First-principles data

Ga1 Mg1 Pd2 Sr1 in I-4m2; r2SCAN; ε″ (interband, 3 eV): 6.8; ε″ (interband, 5 eV): 3.4
Co1 Mg3 Rh2 Sn3 in P-62m; r2SCAN; hyperbolic bandwidth: 0.00 eV; mean imaginary part of the interband dielectric function from 800 to 2500 nm: 41